DFT results

dissociation of adsorbed CHCHC into adsorbed CCHC and H on C-precovered Rh(111) (4.0 C atoms per nm²), surface cell area 1.01 nm²; rev-vdW-DF2 (remark: this method missed its lab check on clean surfaces' barriers; the layer rearranges into a higher form than its reference, and a lower one may exist); energy barrier for the surface reaction from the adsorbed initial state: 0.76 eV; E_a of the reverse step, with the products adsorbed apart as the reference: 0.47 eV; ΔE_TS relative to the clean surface (gas-phase reference for both): 0.63 eV
gaseous GaCl3(py)⁺, doublet, cation of: trichloro(pyridine)gallium; ωB97X-D3(BJ); minimum center–ligand bond length r(Ga–Cl): 2.088 Å; longest center-to-ligand Ga–Cl distance: 2.231 Å; Ga-N internuclear distance: 1.950 Å; minimum Cl-Ga-Cl angle: 73 °; widest angle at gallium between two Ga–Cl bonds: 124 °; minimum Cl-Ga-N angle: 108 °
hydrogen interstitial close to the amorphous HfO₂/amorphous In₃GaZn₂O₈ interface, d = 0.2 Å from interface 1 into a-HfO₂, bonding: 1 O (q = +1), 1 In + 1 Zn (q = -1); HISS (remark: one site in one model; one charge is only metastable; the same calculation in HSE06 missed its lab check); ε(+1/-1) − E_VBM, a-In₃GaZn₂O₈: 3.45 eV
amorphous InGaZnO₄ quenched at 3 K/ps, Zn atom (bonded to 4 O; 2.86 Å from the defect) at an O vacancy holding one H (charge +1; as H on metal; the missing O was bonded to 3 In; nearest metals In at 2.1 Å, In at 2.1 Å, In at 2.2 Å, Zn at 2.9 Å and Ga at 3.4 Å); DFT (r2SCAN) (remark: such values missed their lab check; a learned potential made the glass); ⁶⁷Zn quadrupolar coupling constant C_Q: 21.1 MHz; quadrupolar asymmetry parameter η_Q: 0.55
titanium silicide (TiSi₂) (space group Fddd, No. 70), bound B–vacancy pair, with the vacancy on the Ti site,, B adjacent to 4 Si and 2 Ti, including the cost of creating the vacancy, B₂H₆ as B source with H₂ as by-product, elemental reservoir for the removed Ti; r²SCAN+rVV10 on rescaled r²SCAN geometries (remark: not checked against measurements); heat of solution without zero-point correction: 4.58 eV; energy of solution corrected for zero-point vibrations using r2SCAN frequencies: 4.25 eV
amorphous In-Ga-Zn-O (In:Ga:Zn = 3:1:1), O atom (bonded to 3 In and 1 Zn; 3.69 Å from the defect) at an O vacancy (charge +2; the missing O was bonded to 2 In and 2 Zn; nearest metals In at 2.2 Å, In at 2.3 Å, Zn at 2.4 Å, Zn at 2.8 Å and Zn at 3.0 Å); DFT (r2SCAN) (remark: such values missed their lab check; a learned potential made the glass); oxygen-17 quadrupolar coupling C_Q: -2.24 MHz; quadrupolar asymmetry parameter η_Q: 0.39
gas-phase ion-pair formation e⁻ + HfF(NMe2) → Hf(NMe2)⁺ + F⁻ + e⁻; B2GP-PLYP-D3(BJ)//ωB97X-D3(BJ) (remark: not checked against measurements); reaction threshold energy from thermochemistry at 0 K: 9.31 eV
methyl-terminated OSG (SiCOH) with Me/Si = 1.0 (Si₂₂C₂₂O₃₃H₆₆ cell), reaction Si-O + HCl → Si-Cl + H-O of one molecule with one Si-O bond, for one representative 1.63 Å Si–O bond, attacked Si coordinated by 3 O and 1 C, leaving O by 2 Si, Si–O–Si angle 145°; r²SCAN+rVV10 (remark: not checked against measurements; the glass is a bond-switching model); ΔE(free molecule + empty glass → pre-reaction complex): -0.49 eV
amorphous In-Zn oxide (In:Zn = 5:1), O atom (bonded to 4 In; 2.63 Å from the defect) at interstitial H (charge -1; as H on metal; nearest metals In at 1.9 Å, In at 2.0 Å, In at 2.7 Å, In at 2.9 Å and In at 3.4 Å); HSE06 on r²SCAN geometries (remark: such values missed their lab check; a learned potential made the glass; usually not the lowest form at this charge; includes a lasting rearrangement of the glass); oxygen-17 quadrupolar coupling C_Q: 2.95 MHz
ionizing electron–Hf(NH₂)₂ collision in the gas phase that yields the Hf(NH₂) cation, a neutral NH₂ fragment and 2 free electrons; ωB97M-V//ωB97X-D3(BJ) (remark: not checked against measurements; the spin-orbit correction may lower a closed shell slightly too much; spin-contaminated); reaction threshold energy from thermochemistry at 0 K: 10.67 eV
HI adspecies on the Si termination of TaSi₂(101̄2); optB88-vdW//rev-vdW-DF2 (remark: the same calculation in rev-vdW-DF2 missed its lab check on binding energies); harmonic free energy of adsorption at 10 Pa and 200 °C: 0.66 eV; harmonic free energy of adsorption at 10 Pa and 300 °C: 0.88 eV; harmonic free energy of adsorption at 10 Pa and 400 °C: 1.09 eV
Cu (space group Fm3̄m, No. 225), hydrogen interstitial at the 60-degree dislocation with a 1/2⟨110⟩ Burgers vector, dislocation with b = 1/2⟨110⟩ lying along ⟨110⟩ in the (111) slip plane, defect–image distance 7.6 Å along the line; RPBE on PBEsol geometries (remark: the same calculation in r2SCAN missed its lab check); binding energy to the dislocation (positive = attractive): 0.09 eV